We ran r2SCAN on MgCu2-type SrAl2 (Fd-3m) and found that its ΔE_f is -0.28 eV atom⁻¹.
When TlNpBr6 (#148) is calculated with r²SCAN+rVV10, the ΔE_f is -1.22 eV atom⁻¹.
When Na3USn2S6 (#12) is calculated with r2SCAN, the ΔE_f is -1.21 eV atom⁻¹.
When Sr6PN2Cl3 (C2/m) is calculated with r²SCAN+rVV10, the ΔE_f is -1.79 eV atom⁻¹.
When SmTmS3 (#62) is calculated with r2SCAN, the ΔE_f is -2.40 eV atom⁻¹.
We ran r2SCAN on BaAu2Ge2 (#129) and found that its ΔE_f is -0.53 eV atom⁻¹.
We ran r2SCAN on Sr2Pt4AgAs3 (P-4m2) and found that its ΔE_f is -0.74 eV atom⁻¹.
We ran r2SCAN on Pt2AuZn7 (P3m1) and found that its ΔE_f is -0.31 eV atom⁻¹.